Simulation summary

Crystal & Space group & Method & B$_0$ [GPa] & experimental value \\
\hline
filled skutterudite CeFe4P12 & Im-3 & r²SCAN+rVV10 & 173 & bulk modulus = 162 GPa (filled skutterudite, high-pressure X-ray diffraction) \\
rock-salt HfN & Fm-3m & rev-vdW-DF2 & 283 & bulk modulus = 306 GPa (rock salt, from single-crystal elastic constants) \\